Calculated properties

Compound, Symmetry, Case, Theory, Remark, Result
supported Pt_6 cluster on bare RuO2(110), -, unreacted with the surface, RPBE, the same calculation in r2SCAN+rVV10 missed its lab check; the slab's magnetism may be an artefact, energy of the heaped or upright form less the flat-lying form -0.39 eV
GaAlSb2, P-4m2, "Pt incorporated on the Al sublattice, an ordered alloy", DFT-HSE06, a charge may not be stable, emission width at 300 K (electron capture at charge 0) 0.21 eV
α-aluminum(III) oxide, -, "complex of Ga incorporated on the Al sublattice and Cl incorporated on the O sublattice, charge +2, spin 1/2, about C1 symmetry, nucleus: Al with 5 O at 1.77 to 2.04 Å and 1 Cl at 2.27 Å, 2.01 Å from the atom with the most spin", PBEsol on HSE06 geometries, the isotropic part lacks core polarization, isotropic ²⁷Al hyperfine coupling a -8.41 MHz; axial ²⁷Al hyperfine coupling b (A∥ = a + 2b) 0.54 MHz
zinc-blende InP, F-43m, "Mg on In's site next to P on In's site, charge 0, spin 1/2, about C1 symmetry, nucleus: Mg with 4 P at 2.50 to 2.64 Å, part of the defect, 4.78 Å from the atom with the most spin", DFT-HSE06, the isotropic part lacks core polarization, isotropic ²⁵Mg hyperfine coupling a 0.33 MHz; axial ²⁵Mg hyperfine coupling b (A∥ = a + 2b) -0.03 MHz
a-InGaZnO4 at a low density of 5.53 g/cm³, -, "O atom (bonded to 1 In and 2 Ga; 3.09 Å from the defect) (the higher in coupling of 2 such) at an O vacancy with one H 2.7 Å away (charge -1; as H on metal; the missing O was bonded to 1 Ga and 2 Zn; the metals nearest to the vacant site are Ga at 1.4 Å, Zn at 1.8 Å, Ga at 2.9 Å, Zn at 3.4 Å and Ga at 3.7 Å)", LAK on r²SCAN geometries, "such values missed their lab check; a learned potential made the glass; metals trap two of the electrons, and in HSE06 such forms are almost never as stable as charge +1", quadrupole coupling C_Q of ¹⁷O 5.28 MHz
adsorbed AlH(CH3)2 on a NiAl(110) surface terminated by aluminum and nickel and already carrying 2.4 acetylacetonate ligands per square nanometer, -, "1.64 nm² cell, acac: acetylacetonate", optB88-vdW//rev-vdW-DF2, the same calculation in rev-vdW-DF2 missed its lab check on clean surfaces; an adsorbed state may be short-lived; the clean surface's cell may differ in width, change in adsorption energy from the clean surface (positive if weaker) 0.08 eV
CuAl2, I4/mcm, "randomly placed Ni atoms on Cu sites, 6.2 per 100 lattice sites, or 19% of the Cu sites", LDA on PBEsol geometries, -, density of states at the Fermi level 0.38 states/(eV atom)
titanium monosilicide, Pnma, "Ti randomly substituted for Si, 6.2 per 100 lattice sites, or 12% of the Si sites, begun with parallel moments", LDA on PBEsol geometries, relaxed without spin, mean size of an atom's magnetic moment 0.00 μB; largest size of an atom's magnetic moment 0.00 μB
"layered hexagonal GaN co-doped with 2.08 cat% Li and 4.17 cat% Hf, held flat", -, "stress-free, one quasi-random Ga45Hf2LiN48 cell", DFT (LDA), not checked against measurements, lattice constant a 3.297 Å; lattice constant c 4.663 Å
"clean NiSi(010) (Pnma setting, b the shortest axis)", -, "C atom (bonded to 3 H and N; one of 8 alike) of intact adsorbed Zr(NMe2)4, coverage 0.44 per nm²", r²SCAN on r²SCAN+rVV10 geometries, "the thin slab distorts; the surface is metastable, as it has a lower form; partly dissociated, with a bond stretched by over 18%", Bader charge of C (ground state) 0.35 e; range of the initial-state C 1s shifts over the like atoms (highest less lowest) 0.44 eV
a-Ga-Zn-O (cation ratio Ga:Zn = 5:1), -, "Ga atom (with a share of the trapped electrons; neighbours O at 1.85, 1.89 and 2.01 Å; nearest metal Ga at 2.41 Å; 2.44 Å from the defect) at interstitial H (charge -1; as a hydroxyl; nearest metals Ga at 2.4 Å, Ga at 2.5 Å, Ga at 2.6 Å, Ga at 3.1 Å and Ga at 3.2 Å)", r²SCAN ΔSCF, "not checked against measurements; a learned potential made the glass; metals trap two of the electrons; includes a lasting rearrangement of the glass; without the cell's charged background, about 0.2 eV higher per unit of positive charge", core-level Ga 2p binding-energy shift (relative to its element's mean in the defect-free film) -0.26 eV
an adlayer of CH2CHCH2 on Al-terminated Ni2Al3(10-11), -, 1.21 nm² cell, optB88-vdW//rev-vdW-DF2, "not checked against measurements; a forced packing, past saturation", "mean formation energy per adsorbate (8.3 per nm², against CH4(g) and H2(g)) 3.19 eV"
"adsorbed Co(CO)4 on CoSi(100) (mixed Co/Si termination, CO precoverage 3.4 nm⁻²)", -, 1.17 nm² cell, rev-vdW-DF2, this method missed its lab check on clean surfaces; it may split as it lands, adsorption energy (negative if bound) -2.72 eV
α-quartz SiO2, P3221, "Zr on Si's site next to Zr on Si's site, charge -1, spin 1/2, about C1 symmetry, nucleus: O with 2 Si at 1.61 to 1.62 Å, 3.58 Å from the atom with the most spin", DFT-HSE06, "a lower, rearranged state exists", isotropic ¹⁷O hyperfine coupling a -12.2 MHz; axial ¹⁷O hyperfine coupling b (A∥ = a + 2b) -0.91 MHz; quadrupole coupling eQVzz/h of ¹⁷O -5.23 MHz; field-gradient asymmetry η 0.28; net spin on the atom (in its Voronoi cell) 0.021 electrons; net s spin on the atom (in its PAW sphere) 0.001 electrons
diamond (carbon), -, "complex of a single vacancy and a substitutional B dopant, net spin 2 μB at charge -1 and 1 μB at charge -2", DD-r²SCAN, "the pair isn't bound at some charges; such barriers missed their lab check, and real ones can be far lower", Marcus capture barrier (electron capture at charge -1) 1.07 eV
monoclinic (P21/c) HfO2 with Sc on 3.12% of the cation sites and H on 1.56% of the anion sites, -, "stress-free, one quasi-random Hf31ScO63H cell", DFT (LDA), not checked against measurements, energy relative to the polar Pca21 phase -51.5 meV per formula unit
aqueous Ti-O scission with HF as the etching species (Ti(OH)3-OTi(OH)3 cluster for TiO2), -, "6 further explicit waters, etchant at 1 mol/L, a path on which the metal first binds the new group", ωB97M-V/C-PCM//B3LYP-D4, "this method missed its lab check; the change with temperature is unreliable; the metal has fewer neighbors than in many solids, so may react far more easily than its film; the metal may hold too few waters; ωB97M-V's barriers on metals are below measured ones; forms with a further bridge, which can be much lower, were left out", "log10 of the Eyring rate per bond in s⁻¹ (80 °C, 1 mol/L of etchant) 4.2"
monoclinic hafnium(IV) oxide, P21/c, "complex of Zr incorporated on the Hf sublattice and Sn incorporated on the Hf sublattice, charge 0", DFT-r2SCAN, "such values missed their lab check, which had only other elements", initial-state Hf 4f binding-energy shift from the perfect crystal (one atom 2.8 Å from the defect's centre) -0.09 eV; initial-state Hf 4f binding-energy shift from the perfect crystal (one atom 3.1 Å from the defect's centre) -0.04 eV; initial-state Hf 4f binding-energy shift from the perfect crystal (one atom 4.6 Å from the defect's centre) -0.07 eV
Al(CH3)3 adsorbed on Al/Sc-terminated Al3Sc(111) precovered with 5.2 I per nm², -, 1.16 nm² cell, optB88-vdW//rev-vdW-DF2, the same calculation in rev-vdW-DF2 missed its lab check on clean surfaces; it binds differently on the clean surface, change in adsorption energy from the clean surface (positive if weaker) 0.42 eV
surface reaction (CH3)2NNH2(ads) → CH3N(CH2)NH2(ads) + H(ads) on Cp-covered Ir(111) (1.9 Cp nm⁻²), -, 1.61 nm² cell, harmonic transition-state theory on optB88-vdW//rev-vdW-DF2, "the same calculation in rev-vdW-DF2 missed its lab check on clean surfaces' barriers; the layer has a lower arrangement that the search missed; any barrier to entering the layer is left out; may be too fast, as any rise to the separated fragments isn't counted", "log10 of the reaction probability per collision from the gas (300 °C, if the layer doesn't block it) -0.2"
ScAl7N8, Cm, "Bi on Sc's site, an ordered alloy", DD-RSH-CAM, -, highest stable charge 2 e; lowest stable charge -2 e
wurtzite zinc monoxide, P63mc, "complex of Na incorporated on the Zn sublattice and Al incorporated on the Zn sublattice, charge 0, C1 symmetry, local vibrational mode: the 4th highest of 7, mostly of atoms other than the defect's Al", DFT-r2SCAN, -, "share of the mode's kinetic energy (on an O 1.80 Å from the defect's Al) 0.38; share of the mode's kinetic energy (on an O 1.79 Å from the defect's Al, the higher in share of 2 such) 0.26; share of the mode's kinetic energy (on an O 1.79 Å from the defect's Al, the lower in share of 2 such) 0.19; share of the mode's kinetic energy (on an O 1.75 Å from the defect's Al) 0.08; share of the mode's kinetic energy (on the defect's Al) 0.05"
the aqueous oxidation of the Al-As bond of AlCl2(H2O)-AsH2 (a cluster model of AlAs) by Br2, -, "3 further explicit waters, etchant at 1 mol/L, multistep oxidation", ωB97M-V/SMD//B3LYP-D4, "this method missed its lab check; rough, as its top isn't a saddle; the metal has fewer neighbors than in many solids, so may react far more easily than its film; the metal may hold too few waters; ωB97M-V's barriers on metals are below measured ones", gas-phase electronic part of the Gibbs energy barrier at 25 °C 37.4 kJ/mol; continuum solvation part of the Gibbs energy barrier at 25 °C -21.2 kJ/mol; zero-point part of the Gibbs energy barrier at 25 °C -5.0 kJ/mol; thermal enthalpy part of the Gibbs energy barrier at 25 °C -0.4 kJ/mol; entropic (-TΔS) part of the Gibbs energy barrier at 25 °C -2.5 kJ/mol
reaction WO2Cl2* + Si* → WO2Cl* + SiCl* on Si-terminated tetragonal WSi2(112) precovered with 12.9 O per nm², -, 1.24 nm² cell, rev-vdW-DF2, "this method puts whole depositions too far uphill; the surface itself rearranges; an adsorbed state may be short-lived; it may split as it lands; the layer rearranges into a higher form than its reference, and a lower one may exist; may include a further rebuilding of the surface", reaction energy (each species adsorbed separately) -0.73 eV
reaction Ni(Me-amd)* → Ni* + Me-amd* on Si-terminated NiSi2(111) precovered with 5.2 Cl per nm², -, "1.15 nm² cell, Me-amd: N,N'-dimethylacetamidinate", optB88-vdW//rev-vdW-DF2, the same calculation in rev-vdW-DF2 missed its lab check on clean surfaces' barriers; the clean surface was searched harder than the layer, "energy of the transition state less that on the clean surface, both relative to the gas 0.01 eV"
amorphous In-Ga-Zn oxide (In:Ga:Zn = 1:4:1), -, "In atom (with a share of the trapped electrons; neighbours O at 2.09, 2.14, 2.31 and 2.47 Å; nearest metal Ga at 2.91 Å; 2.96 Å from the defect) at interstitial H (charge -1; as a hydroxyl; nearest metals Ga at 2.4 Å, In at 2.4 Å, Ga at 2.5 Å, Zn at 2.6 Å and Ga at 2.7 Å)", LAK ΔSCF on r²SCAN geometries, "not checked against measurements; a learned potential made the glass; metals trap two of the electrons, and in HSE06 such forms are almost never as stable as charge +1; without the cell's charged background, about 0.2 eV higher per unit of positive charge", core-level In 3d binding-energy shift (relative to its element's mean in the defect-free film) -0.30 eV
amorphous As2Se3, -, "reaction Se-Se + H2O → Se-OH + H-Se of one molecule with one Se-Se bond, at one 2.31 Å bond picked as typical, with the attacked Se bonded to 1 Se and 1 As, and the leaving Se to 1 Se and 1 As at an angle of 103° to the bond", PBE0-D3(BJ) on r²SCAN+rVV10 geometries, not checked against measurements; a learned potential made the glass, energy of the molecule beside the bond before it reacts (relative to the free gas and the empty glass) -0.57 eV
a-InGaZnO (In:Ga:Zn = 2:3:1), -, "In atom (bonded to 5 O; 2.99 Å from the defect) at an O vacancy (charge +2; the missing O was bonded to 2 In and 2 Zn; nearest metals In at 1.8 Å, Zn at 2.0 Å, Zn at 2.3 Å, In at 3.0 Å and Ga at 3.3 Å)", DFT-r2SCAN, "such values missed their lab check, which had only other elements; a learned potential made the glass", quadrupole coupling C_Q of ¹¹⁵In -317 MHz; field-gradient asymmetry η 0.48
a-InGaZnO (In:Ga:Zn = 1:2:1), -, "O atom (bonded to 1 In, 1 Ga and 2 Zn; 3.84 Å from the defect) at interstitial H (charge +1; as a hydroxyl; nearest metals Ga at 2.5 Å, Ga at 2.5 Å, Zn at 2.9 Å, In at 3.0 Å and In at 3.9 Å)", DFT-r2SCAN, "not checked against measurements; a learned potential made the glass; without the cell's charged background, about 0.2 eV higher per unit of positive charge; with the core hole its sign may differ", initial-state O 1s binding-energy shift (relative to its element's mean in the defect-free film) 0.09 eV; initial-state O 1s binding-energy shift (relative to the same atom without the defect) 0.10 eV
uncovered Co(0001) surface, -, "reaction OMe* + H* → MeOH (ligand's removal by adsorbed hydrogen; following MeOH → OMe* + H*), 0.84 nm² cell", rev-vdW-DF2//r²SCAN+rVV10, not checked against measurements, "reaction energy (to the separated products) 1.31 eV; reaction energy (to the adsorbed products, before desorption) 0.75 eV; desorption energy of the gaseous product 0.56 eV"
"Si(111), with one H on each top Si atom", -, "surface Si atom (bonded to H and 2 Si, and to Br of the adsorbate; 0.6 Å above the adsorbate-free surface's top heavy atom) beside reacted Br2 (split into 2 × Br (on Si)), coverage 0.87 per nm²", r²SCAN on r²SCAN+rVV10 geometries, other products may be lower, "Bader charge of Si (ground state) 1.14 e; Bader charge of Si (with the core hole, counting its charge) 0.00 e"
H interstitial near the Ge(001) interface with Al2O3, -, "0.7 Å into the amorphous Al2O3 from interface 1, the upper (001) face of Ge against Al2O3, bonded to 1 O at charge +1, bonded to 1 O at charge -1", DFT-HSE06, one site in one model; its depth differs with its charge, "net spin moment (charge state +1) 0.00 μB; length of the H atom's shortest bond, to O (charge state +1) 0.957 Å; intrinsic atomic orbital (IAO) charge of the H atom (charge state +1) 0.41 e"